1. Ca3USc2P6 (C2/m): r²SCAN ΔE(VB1–VB2) 0.00 eV
2. C$_{16}$H$_{17}$ClN$_{4}$OS (P$\bar{1}$): r2SCAN+rVV10 ΔE(VB1–VB2) 0.05 eV
3. ErPN$_{2}$ (P2$_{1}$/m): r²SCAN ΔE(VB1–VB2) 2.17 eV
4. Ra$_{2}$TeSe$_{2}$ (I4/mmm): r2SCAN+rVV10 ΔE(VB1–VB2) 0.00 eV
5. ordered KHg$_{0.5}$Zn$_{0.5}$Br$_{3}$ (R3): r2SCAN+rVV10 ΔE(VB1–VB2) 0.00 eV
6. CsRb$_{2}$TiF$_{7}$ (P4/mbm): r²SCAN ΔE(VB1–VB2) 0.00 eV
7. Cs2Hg3I8 (Cm): r2SCAN+rVV10 ΔE(VB1–VB2) 0.03 eV
8. C$_{8}$H$_{6}$O$_{2}$N$_{2}$S$_{4}$ (P$\bar{1}$): r2SCAN+rVV10 ΔE(VB1–VB2) 0.41 eV
9. Ag$_{6}$TaVS$_{8}$ (P$\bar{4}$m2): r2SCAN+rVV10 ΔE(VB1–VB2) 0.00 eV
10. SnSb4O12 (I4/mmm): r²SCAN ΔE(VB1–VB2) 0.06 eV
11. Rb$_{3}$Au$_{2}$TlBi$_{2}$ (Pm): r2SCAN+rVV10 ΔE(VB1–VB2) 0.93 eV
12. Rb$_{3}$LaV$_{2}$O$_{8}$ (P2$_{1}$/m): r²SCAN ΔE(VB1–VB2) 0.00 eV